r2SCAN predicts that interstitial H near the orthorhombic Hf0.5Zr0.5O2(100)/amorphous Al2O3 interface (site in a-Al2O3 at 2.1 Å from interface no. 2, bound to 1 O in the +1 state and to 1 Al in the -1 state) (remark: one site in one model; shallow levels aren't counted) has a favoured charge state with the Fermi level at the valence band edge of orthorhombic Hf0.5Zr0.5O2 of 1 e and a stable charge state with the Fermi level at the CBM of orthorhombic Hf0.5Zr0.5O2 of -1 e.
r2SCAN gives an O vacancy near the interface of orthorhombic Hf0.5Zr0.5O2(100) on amorphous SiO2 (0.6 Å into the amorphous SiO2 from interface 1) (remark: one site in one model; shallow levels aren't counted; includes a wider rearrangement of the stack) a favoured charge state with the Fermi level at the valence band edge of orthorhombic Hf0.5Zr0.5O2 of 2 e and a stable charge state with the Fermi level at the CBM of orthorhombic Hf0.5Zr0.5O2 of 0.00 e.